DFT results

Within r2SCAN+rVV10, C10H8N12O2Zn2 in C2/c is found to have an electron mass (along b) of 4.8 m_e, an electron mass (at 11° from a) of 5.0 m_e and an electron mass (at 11° from the normal to the ab plane) of 9.5 m_e.
Au2BaGeSe2S2 in C2 was studied in r2SCAN+rVV10, where its electron mass (along b) equals 0.33 m_e, its electron mass (at 19° from the normal to the ab plane) equals 0.41 m_e and its electron mass (at 19° from a) equals 0.43 m_e.
BaHfAs2O8 in C2/m was studied in DFT-r2SCAN, where its electron mass (along b) equals 0.50 m_e, its electron mass (along a) equals 0.72 m_e and its electron mass (normal to the ab plane) equals 1.4 m_e.
FeSr2As2O6 in C2/m was studied in r2SCAN+U, where its electron mass (along b) equals 0.51 m_e, its electron mass (at 8° from [10−1]) equals 1.1 m_e and its electron mass (at 6° from [101]) equals 1.8 m_e.